Computed values

Within r2SCAN+U, orthorhombic ScMoO₄ [Pbcn, no. 60] is found to have a bulk modulus B_0 of 184 GPa. Within HSE06, RbSrSi2NH6F22 [P1] is found to have a computed bandgap energy of 6.83 eV. BaCuFeF6 [P-1] was studied in r2SCAN+U, where its computed bandgap energy equals 0.00 eV. tetragonal MoSbO₄ [I4₁md, no. 109] was studied in HSE06 (remark: the magnetic order is undecided), where its total magnetic moment per atom equals 0.00 μB per atom. Within r2SCAN+U, cubic MoF₃ [Pm-3m, no. 221] is found to have a total magnetic moment per atom of 0.00 μB per atom. orthorhombic Zr₃Nb₂Sn₂Ge [Ima2, no. 46] was studied in r2SCAN, where its volumetric mass density equals 7.93 g/cm³, its energy relative to competing phases equals 71 meV atom⁻¹, its cohesive energy E_c equals 5.61 eV atom⁻¹ and its density of states at the Fermi energy equals 0.58 per eV per atom. Within r2SCAN, a (11-22)-oriented hexagonal Si(SeO₃)₂ surface [P6₃mc, no. 186] is found to have a specific surface energy of 0.30 J m⁻². Within r2SCAN, tetragonal CuGe₂O₅ [I4/mcm, no. 140] is found to have a volumetric mass density of 5.35 g/cm³, an energy relative to competing phases of 178 meV atom⁻¹ and a cohesive energy E_c of 4.61 eV atom⁻¹. tetragonal Ta₄Ge [P4/nbm, no. 125] was studied in r2SCAN, where its E_form equals -0.16 eV atom⁻¹. triclinic FeV₂O₅ [P-1, no. 2] was studied in r2SCAN+U, where its bulk modulus B_0 equals 126 GPa. orthorhombic U₃N₅ [Fdd2, no. 43] was studied in r2SCAN, where its volumetric mass density equals 11.46 g/cm³, its energy relative to competing phases equals 26 meV atom⁻¹ and its cohesive energy E_c equals 6.68 eV atom⁻¹. Within r2SCANh, Bi2O3 [I213] is found to have a total magnetic moment per atom of 0.00 μB per atom. Within r2SCAN, monoclinic Zn₂GeO₃ [P2₁/c, no. 14] is found to have a volumetric mass density of 5.21 g/cm³, an energy relative to competing phases of 186 meV atom⁻¹ and a cohesive energy E_c of 3.94 eV atom⁻¹. monoclinic Sb₂SiS₅ [P2/c, no. 13] was studied in r2SCAN+rVV10, where its volumetric mass density equals 3.33 g/cm³, its energy relative to competing phases equals 30 meV atom⁻¹ and its cohesive energy E_c equals 3.68 eV atom⁻¹. triclinic Ni₂FeF₇ [P-1, no. 2] was studied in r2SCAN+U, where its volumetric mass density equals 4.48 g/cm³ and its energy relative to competing phases equals 27 meV atom⁻¹. orthorhombic ZrSi₃ [Cmcm, no. 63] was studied in r2SCAN, where its E_form equals -0.35 eV atom⁻¹.